Calculated properties

According to PBEsol, the (001) surface of Fe2C [Pnnm] (4.2 Å film) has a total magnetic moment per atom of 1.30 Bohr magnetons per atom.
At the AM05 level, bcc Fe (001) [Im3̄m] (thickness t = 5.6 Å) shows a total magnetic moment per atom of 2.69 Bohr magnetons per atom.